First-principles data

At the r2SCAN+rVV10 level, wurtzite Al0.67Sc0.33N with Ca on 4.17% of the cation sites and Si on 4.17% of the cation sites (stress-free, one quasi-random Al28Sc16Si2Ca2N48 cell) (remark: the same calculation in HSE06 missed its lab check) shows a calculated bandgap energy (counting any defect levels) of 3.26 eV.